compound  space group  case  method  remark  result
amorphous In-Ga-Zn oxide (In:Ga:Zn = 4:1:1)  -  O atom (bonded to 3 In; 3.10 Å from the defect) at an O vacancy holding one H (charge -1; as H on metal; the missing O was bonded to 4 In; nearest metals In at 1.9 Å, In at 1.9 Å, In at 2.2 Å, In at 2.7 Å and In at 3.9 Å)  r²SCAN  not checked against measurements; a learned potential made the glass; it may ionize in a larger cell; metals trap two of the electrons, and in HSE06 such forms are almost never as stable as charge +1; without the cell's charged background, about 0.2 eV higher per unit of positive charge; with the core hole its sign may differ  initial-state O 1s binding energy relative to the average for oxygen in the defect-free film -0.49 eV; initial-state contribution to the O 1s binding energy shift, referenced to the same atom with no defect present 0.06 eV
pristine Al(111) slab  -  gain peak (mostly the C-C stretch of CH bonded to two C and Ru) in the infrared difference spectrum (after less before, reacting groups only, field normal to the surface, 20 cm-1 line width) of the step RuCp2 → Ru(C5H5)* + C5H5*, 1.1 nm² cell  r²SCAN+rVV10  not checked against measurements; the product may have lower forms  IR intensity increase ΔI per cell, as one line of the same peak height 3.1 km/mol
Si0.5Ge0.5(100)(2×1) with two H per dimer (one on each atom)  -  etch step Cl2(g) → Cl (on a further Ge) + Cl (on a further Si), with the surface's Ge-Si parted (the first reaction of Cl2 near the Si-Ge dimer bond of (*GeH)(*Si)2SiH), at a site with one Si that starts bonded to H at 1.49, Si at 2.35, Si at 2.36 and Ge at 2.46 Å, 1.22 nm² cell  HSE06-D3(BJ)//r²SCAN+rVV10  its k-points omit Γ, so the gap may be too wide; one random arrangement of the alloy  calculated energy gap E_g of the thin slab with its surface states prior to the reaction 2.07 eV; energy of the highest occupied state of the initial slab, referenced to vacuum -5.24 eV; energy of the lowest unoccupied state of the initial slab, referenced to vacuum -3.17 eV; calculated band gap of the thin slab at the transition state, including surface states 1.27 eV; calculated thin-slab band gap including surface states with the products adsorbed 2.09 eV
β-Ga2O3  C2/m  Zr on Ga's site next to interstitial O, charge +1, on the Ga site with 6 O at 1.94 to 2.07 Å and the O site with 3 Ga at 1.84 to 1.94 Å, atom: Ga with 5 O at 1.82 to 2.05 Å, 2.1 Å from the defect  r²SCAN  -  ground-state Bader charge of Ga 1.96 e; Δq_Bader(Ga) relative to the pristine bulk 0.05 e
Fe4 cluster on Ti(0001)  -  lowest flat-lying form  GGA-PBEsol  includes a change of the slab's own moment; the program warned about an electronic state; the slab's magnetism may be an artefact; its magnetic state differs between methods  shortest intracluster Fe–Fe distance 2.33 Å; minimum distance to surface Ti atoms 2.20 Å; net spin magnetization of the cluster by Hirshfeld partitioning 6.2 Bohr magnetons; adhesion energy relative to the free cluster frozen in its supported geometry (positive = bound) 13.74 eV
Bi_Ru substitutional defect in amorphous Ru50Ti50  -  mean over sites  r²SCAN  a learned potential made the glass  Bader charge of Bi -0.62 e; V_B(Bi) 23.2 Å^3; Bi magmom 0 Bohr magnetons; nearest-neighbor distance of Bi 2.67 Å
cubic Al3Sc  Pm-3m, No. 221  L12 structure, under a constant hydrostatic pressure of 8 GPa, in tension along [100], other stresses relaxed, stress and strain counted from the hydrostatic state  RPBE  -  true tensile stress at 15% strain 18.3 GPa
Ge(111) surface with Cl termination  -  reaction GeH4(g) + Cl* → GeH3* + HCl(g) (exchange with a surface group; the two bonds swap partners) at a surface Ge atom, 1.25 nm² cell  r²SCAN+rVV10  not checked against measurements  energy of adsorption before reaction, with negative values for bound states -0.14 eV; overall reaction energy, from separated reactants to separated products 0.01 eV